Computed values

rev-vdW-DF2 gives the TeY$_{5}$(110) surface (P4/mmm) (film 13.4 angstroms in thickness) a work function of 3.21 eV.
HISS predicts that a neutral Sn monovacancy (VSn) in a sheet of At$_{4}$MgSn (cell size N$_{atoms}$ = 36) has a conduction band minimum below the vacuum level of 5.96 eV.